| Compound | Symmetry | System | Functional | Remark | Result |
|---|---|---|---|---|---|
| W2Mo4C5Si | P3m1 | Si-site Sn (Sn_Si), sublattice concentration 1/4 | DFT-r2SCAN | - | substitution energy 2.2 eV |
| NaIBr2 | P63/mmc | - | r2SCAN+D3(BJ) | - | calculated band gap E_g 1.3 eV |
| MgY4AuZn2 | R-3m | neutral Mg vacancy (V_Mg), 32-site supercell, all Δμ = 0 relative to the elemental phases | DFT-r2SCAN | - | defect formation energy 1.2 eV |
| Zr5InPb3 | P63/mcm | In-site Hg (Hg_In), sublattice concentration 1/4 | DFT (LDA) | - | electronic density of states near the Fermi level (within about 0.4 eV) 0.728 states/eV per atom |
| Ca4Mg3 | R-3 | - | DFT-r2SCAN | - | lattice parameter a 15.09 Å; length of lattice vector c 7.006 Å |
| MgHgZn3Te5 | Cm | neutral Zn vacancy (V_Zn) (site 2 of 3), 30-site supercell, all Δμ = 0 relative to the elemental phases | r2SCAN+D4 | doubtful | defect formation energy 2.7 eV |
| Fr2Na3Br5 | C2/m | (010) surface, 9.3 Å film | rMS-RPBEl | - | VBM depth below vacuum 5.8 eV |
| V4Cr3 | Cm | (0 1 0)-oriented surface, t_film = 5.8 Å | BLYP | doubtful: it includes the strain energy of another functional's geometry | specific surface energy 2.6 J m-2 |
| Hg4Zn2Se3S3 | Cm | - | DFT-r2SCAN | - | V/N 26 Å³/atom |
| MnCo5Al4 | P4/mmm | neutral Co vacancy (V_Co) (site 1 of 3), 40-site supercell, all Δμ = 0 relative to the elemental phases | DFT-r2SCAN | - | defect formation energy 1.4 eV |
| Hf3Ir2RhAl3 | P-62m | (10-10)-oriented surface, t_film = 18.6 Å | r2SCAN+rVV10 | - | electronic density of states near the Fermi level (within about 0.2 eV) 0.574 states/eV per atom |
| chalcopyrite copper gallium telluride | - | Cu-site Cr (Cr_Cu), sublattice concentration 1/10 | PBEsol+DMFT | - | largest paramagnetic-state d-shell local moment at long times 4.685 μ_B; max. instantaneous d moment 4.721 μ_B |
| Cd3Zn2Te5 | Cm | - | BEEF-vdW | doubtful: it includes the strain energy of another functional's geometry | formation enthalpy -0.4 eV/atom |
| Hf3TiSe8 | P1 | - | sX-LDA | - | calculated band gap E_g 0.9 eV |
| LiCuHPS4 | P1 | - | DFT-PBEsol | - | bulk modulus 32 GPa |
| MgCd2Zn3S6 | P3m1 | Se substituting for S (site 3 of 6), 1 in 24 | DFT-HSE06 | - | calculated maximum bandgap in the neighbourhood of the Fermi energy 2.382 eV; calculated HOMO-LUMO gap 2.382 eV |
| Mg5La2Sc | I4/mmm | (1 0 0)-oriented surface, t_film = 5.0 Å | DFT-PBEsol | doubtful: the cells may differ in a second way, such as a distortion that only some of them made, so their differences needn't come from the stated change | vacuum work function 3.5 eV |
| NbWV2S8 | Imm2 | S-site P (P_S) (site 2 of 4), sublattice concentration 1/16 | DFT (LDA) | - | electronic density of states near the Fermi level (within about 0.4 eV) 0.478 states/eV per atom; total spin magnetic moment of the cell 0.006 μ_B; maximum site-projected spin moment 0.001 μ_B |
| AuSn2 | C2/c | (0 0 1)-oriented surface, t_film = 6.4 Å | PET-OMAD-S (machine-learned potential) | - | specific surface energy 0.6 J m-2 |
| AgMnInTe3 | P1 | Te-site I (I_Te) (next to 1 Ag, 1 In and 2 Mn), sublattice concentration 1/18 | DFT (LDA) | doubtful: the moment doesn't fit the electron count, so bands are partly filled on this k-mesh | total spin magnetic moment of the cell 0.873 μ_B; maximum site-projected spin moment 4.624 μ_B |
| Hf2SSe3 | P2/m | freestanding sheet, layer count 1 | HSE06+D3 | - | electron effective mass 0.34 mₑ |
| MgPt6Al | P4/mmm | neutral Mg-on-Pt antisite (next to 4 Al and 8 Pt), 32-atom cell, from the pure elements | rev-vdW-DF2 | doubtful: it includes the strain energy of another functional's geometry | defect formation energy -0.6 eV |
| La6Ru2Zn | C2/m | - | DFT-HSE06 | - | calculated band gap E_g 0.0 eV |
| CsCuF3 | P4/mbm | (1 0 0)-oriented surface, t_film = 6.4 Å | PBEsol+SOC | - | magnetization M 0.0 Bohr magnetons per atom |
| Pd5Au2Zn2 | C2/m | (0 1 0)-oriented surface, t_film = 7.9 Å | DFT-HSE06 | - | calculated band gap E_g 0.0 eV |
| Ba3SrO8 | Fmmm | - | SevenNet-l3i5 (machine-learned potential) | doubtful: the cell and its end members may not have kept one structure | mixing energy relative to SrO2 and BaO2 in the Immm structure 12.07 meV atom⁻¹ |
| RbBa2TaO5 | Immm | - | DFT-PBEsol | - | static relative permittivity 29 |
| CsZnInCl6 | P312 | - | DFT-r2SCAN | doubtful | directional harmonic mean hole mass ⟨1/m_h*⟩⁻¹ 2.853 mₑ |
| HfZr2SnSe8 | P-3m1 | Hf-site vanadium, sublattice concentration 1/4 | optB88-vdW | - | maximum site-projected spin moment 1.459 μ_B |
| Sr5Ga2 | C2/c | (100) surface, 9.0 Å film | BEEF-vdW | - | vacuum work function 2.6 eV |
| Fe | P6/mmm | (10-10) surface, 7.8 Å film | DFT-PBEsol | doubtful | nearest-neighbor distance averaged over all atoms 2.300 Å; film thickness (nucleus to nucleus) 6.545 Å; closest atom–atom distance 2.213 Å |
| AgC4N3 | Ima2 | Be substituting for Ag, 1 in 4 | r2SCAN+D3(BJ) | - | total spin magnetic moment of the cell 1 μ_B; maximum site-projected spin moment 0.073 μ_B |